DFT results

PBEsol on r²SCAN+rVV10 geometries gives a (001) superlattice of rock-salt MgO and BeO (1 and 1 cation planes in turn, stress-free, space group P21, pseudocubic axes a ≤ b) (remark: not checked against measurements; the rock-salt cell is probably only metastable) a mean Z*_aa(Mg) of 2.00 e, a bb component of the Born effective charge tensor averaged over Mg sites of 2.02 e, an average Born effective charge of Mg along the c axis of 1.94 e, a mean Z*_aa(Be) of 1.84 e, a bb component of the Born effective charge tensor averaged over Be sites of 1.51 e and an average Born effective charge of Be along the c axis of 1.83 e.
PBEsol on r²SCAN+rVV10 geometries predicts that a cell of 16 MgO formula units in the NaCl structure with 1 Be substituting for Mg (R3m phase, (111) film, biaxial strain of 0%, a ≤ b ≤ c in pseudocubic notation) (remark: not checked against measurements) has a mean Z*_aa(Mg) of 1.96 e, a bb component of the Born effective charge tensor averaged over Mg sites of 1.96 e, an average Born effective charge of Mg along the c axis of 1.96 e, a mean Z*_aa(Be) of 2.04 e, a bb component of the Born effective charge tensor averaged over Be sites of 2.04 e and an average Born effective charge of Be along the c axis of 2.04 e.